rev-vdW-DF2 on r²SCAN+rVV10 geometries predicts that single Cs atom on freestanding pristine monolayer PtS2 in the 1T phase (remark: not checked against measurements) has a barrier to pass through the sheet from where it lands of 7.91 eV. HSE06+rVV10 on r²SCAN+rVV10 geometries predicts that one Cr adatom on freestanding perfect 1H-WSe2 monolayer with the in-plane lattice expanded by 2% biaxially (remark: not checked against measurements; assumes that the spin changes freely) has a barrier to pass through the sheet from where it lands of 2.06 eV. rev-vdW-DF2 on r²SCAN+rVV10 geometries predicts that one Zr atom on free-standing monolayer 1H-MoTe2 with one Te vacancy in the upper face (remark: not checked against measurements; from below, a trap on the path costs more to leave; leaving the opening costs more) has a barrier to pass through the sheet from where it lands (from above) of 4.73 eV and a barrier to pass through the sheet from where it lands (from below) of 0.28 eV. RPBE-D3(0) on r²SCAN+rVV10 geometries gives one O atom on free-standing graphene with a divacancy whose 4 rim atoms are replaced by O (remark: r2SCAN+rVV10 missed the one such barrier measured; bonds of the sheet break open; a lower site may be missing; only between two bound sites, not for getting free; changing places with one of the sheet's atoms may be far easier; changing places with one of the sheet's atoms is probably far easier; partly strain, at r2SCAN+rVV10's lattice constant) a barrier to pass through the sheet from where it lands of 1.13 eV. r²SCAN+rVV10 predicts that one Hf atom on a free-standing 1H-WSe2 sheet with an O impurity on one Se site of the upper surface (remark: not checked against measurements; the top is a crossing of two electronic states; a trap on the path costs more to leave; from below, a trap on the path costs more to leave; the highest hop lies on one face, not in the crossing) has a barrier to pass through the sheet from where it lands (from above) of 2.30 eV and a barrier to pass through the sheet from where it lands (from below) of 0.30 eV. r²SCAN+rVV10 gives one Mg atom on free-standing single-layer 1T-PtSe2 with one Pt atom removed (remark: not checked against measurements; may not be converged; a trap on the path costs more to leave; from below, a trap on the path costs more to leave; leaving the opening costs more; this method shows no barrier at that structure) a barrier to pass through the sheet from where it lands (from above) of -0.16 eV. rev-vdW-DF2 on r²SCAN+rVV10 geometries gives one F atom on a free-standing trigonal prismatic (1H) WS2 monolayer with one top-plane S atom removed (remark: r2SCAN+rVV10 missed the one such barrier measured; bonds of the sheet break open; the atom probably desorbs more easily than it passes; partly strain, at r2SCAN+rVV10's lattice constant) a barrier to pass through the sheet from where it lands (from above) of 5.81 eV and a barrier to pass through the sheet from where it lands (from below) of 3.37 eV. rev-vdW-DF2 on r²SCAN+rVV10 geometries gives one Br atom on free-standing monolayer h-BN with a four-atom hole (one N and its three neighbours) (remark: r2SCAN+rVV10 missed the one such barrier measured; bonds of the sheet break open; the top is no saddle, but the path's highest minimum; a trap on the path costs more to leave; only between two bound sites, not for getting free; leaving the opening costs more; partly strain, at r2SCAN+rVV10's lattice constant) a barrier to pass through the sheet from where it lands of 0.00 eV. RPBE-D3(0) on r²SCAN+rVV10 geometries predicts that one selenium atom on free-standing monolayer hexagonal BN with a 21.8° tilt boundary made of pentagons and heptagons, with B–B bonds (the two faces of the relaxed defect are inequivalent, one labelled upper) (remark: r2SCAN+rVV10 missed the one such barrier measured; bonds of the sheet break open; the atom probably desorbs more easily than it passes; partly strain, at r2SCAN+rVV10's lattice constant) has a barrier to pass through the sheet from where it lands (from above) of 5.40 eV and a barrier to pass through the sheet from where it lands (from below) of 4.26 eV. HSE06-D3(BJ) on r²SCAN+rVV10 geometries predicts that the system of one P atom and a single unsupported 1H-WS2 sheet without defects (remark: r2SCAN+rVV10 missed the one such barrier measured; the atom probably desorbs more easily than it passes; partly strain, at r2SCAN+rVV10's lattice constant) has a barrier to pass through the sheet from where it lands of 3.43 eV. rev-vdW-DF2 on r²SCAN+rVV10 geometries gives single Sc atom on S-deficient freestanding monolayer 1H-WS2, two neighbouring S atoms removed from the top surface (remark: not checked against measurements) a barrier to pass through the sheet from where it lands (from above) of 5.06 eV and a barrier to pass through the sheet from where it lands (from below) of 3.06 eV. HSE06+rVV10 on r²SCAN+rVV10 geometries gives one Pb atom on free-standing pristine monolayer 1H-MoSe2 (remark: not checked against measurements; assumes that the spin changes freely) a barrier to pass through the sheet from where it lands of 4.88 eV. RPBE-D3(0) on r²SCAN+rVV10 geometries gives one S atom on free-standing graphene with a six-atom hole (one ring) whose 6 rim atoms each carry one F (remark: r2SCAN+rVV10 missed the one such barrier measured; the atom probably desorbs more easily than it passes; partly strain, at r2SCAN+rVV10's lattice constant) a barrier to pass through the sheet from where it lands of 1.76 eV. r²SCAN+rVV10 gives one Mn atom on suspended graphene with a tetravacancy of one C and its three nearest neighbours, mono-H-terminated at all 6 rim atoms (remark: not checked against measurements) a barrier to pass through the sheet from where it lands of 0.81 eV. r²SCAN+rVV10 predicts that single Re atom on freestanding 1T-PtS2 monolayer with two S vacancies at nearest sites on opposite faces (remark: not checked against measurements; may not be converged; the empty opening is metastable; a trap on the path costs more to leave) has a barrier to pass through the sheet from where it lands of 0.79 eV. r²SCAN+rVV10 predicts that one Ca adatom on free-standing monolayer h-BN with a tetravacancy (one N and its three neighbours removed) whose 6 rim atoms each hold one H (remark: not checked against measurements) has a barrier to pass through the sheet from where it lands of 1.11 eV. HSE06+rVV10 on r²SCAN+rVV10 geometries predicts that single Cs atom on freestanding monolayer 1H-WSe2 with one W and its six coordinating Se atoms removed (remark: not checked against measurements; the empty opening is metastable; leaving the opening costs more) has a barrier to pass through the sheet from where it lands of 1.12 eV. r²SCAN+rVV10 predicts that one Cs atom on free-standing monolayer 1H-MoSe2 with a vacancy of one Mo and three of its Se neighbours (cut from the upper face) (remark: not checked against measurements) has a barrier to pass through the sheet from where it lands (from above) of 4.12 eV and a barrier to pass through the sheet from where it lands (from below) of 4.12 eV. HSE06+rVV10 on r²SCAN+rVV10 geometries predicts that free-standing defect-free h-BN monolayer with one Ta adatom, at 4% biaxial tensile strain (remark: not checked against measurements; assumes that the spin changes freely) has a barrier to pass through the sheet from where it lands of 3.01 eV. HSE06-D3(BJ) on r²SCAN+rVV10 geometries gives one Br atom on free-standing monolayer 1H-WS2 lacking two S atoms, one from each face and as near each other as possible (remark: r2SCAN+rVV10 missed the one such barrier measured; bonds of the sheet break open; new bonds form within the sheet; an electronic state is unsure; the atom probably desorbs more easily than it passes; partly strain, at r2SCAN+rVV10's lattice constant) a barrier to pass through the sheet from where it lands of 4.39 eV. HSE06-D3(BJ) on r²SCAN+rVV10 geometries gives one Br atom on free-standing graphene with a V_6 pore whose 6 edge carbons are each capped by one H (remark: r2SCAN+rVV10 missed the one such barrier measured; the atom probably desorbs more easily than it passes; partly strain, at r2SCAN+rVV10's lattice constant) a barrier to pass through the sheet from where it lands of 2.50 eV. rev-vdW-DF2 on r²SCAN+rVV10 geometries gives isolated Au atom on free-standing monolayer 1H-MoS2 stretched biaxially by 4%, with two closest-spaced S vacancies on opposite faces (remark: not checked against measurements; leaving the opening costs more) a barrier to pass through the sheet from where it lands of 1.21 eV. rev-vdW-DF2 on r²SCAN+rVV10 geometries predicts that one Pt adatom on freestanding perfect 1H-WSe2 monolayer with the in-plane lattice expanded by 2% biaxially (remark: not checked against measurements; the top is a crossing of two electronic states) has a barrier to pass through the sheet from where it lands of 1.81 eV. HSE06+rVV10 on r²SCAN+rVV10 geometries gives 1T-SnS2 monolayer, free-standing, with one top-side S point vacancy and one Nb atom (remark: not checked against measurements; may not be converged; a trap on the path costs more to leave; from below, a trap on the path costs more to leave) a barrier to pass through the sheet from where it lands (from above) of 0.24 eV and a barrier to pass through the sheet from where it lands (from below) of 0.96 eV. HSE06+rVV10 on r²SCAN+rVV10 geometries gives one Cs atom on defect-free freestanding single-layer GaSe (remark: not checked against measurements; may not be converged) a barrier to pass through the sheet from where it lands of 4.42 eV. r²SCAN+rVV10 predicts that one Br atom on free-standing monolayer 1H-WSe2 lacking two Se atoms, one from each face and as near each other as possible (remark: r2SCAN+rVV10 missed the one such barrier measured; bonds of the sheet break open; new bonds form within the sheet; an electronic state is unsure; the atom probably desorbs more easily than it passes) has a barrier to pass through the sheet from where it lands of 3.14 eV. HSE06+rVV10 on r²SCAN+rVV10 geometries predicts that 1T-TiS2 monolayer, free-standing, with one top-side S point vacancy and one W atom (remark: not checked against measurements; a lower path may be missing; a trap on the path costs more to leave; assumes that the spin changes freely) has a barrier to pass through the sheet from where it lands (from above) of 0.42 eV and a barrier to pass through the sheet from where it lands (from below) of 0.79 eV. rev-vdW-DF2 on r²SCAN+rVV10 geometries gives one Cd atom on free-standing monolayer 1T-HfS2 with one S vacancy in the upper face (remark: not checked against measurements) a barrier to pass through the sheet from where it lands (from above) of 3.59 eV and a barrier to pass through the sheet from where it lands (from below) of 2.78 eV. RPBE on r²SCAN+rVV10 geometries gives single Mg atom on freestanding 1H-phase WSe2 monolayer with both Se atoms removed from each of two neighbouring columns (remark: not checked against measurements; a trap on the path costs more to leave; leaving the opening costs more) a barrier to pass through the sheet from where it lands of 1.57 eV.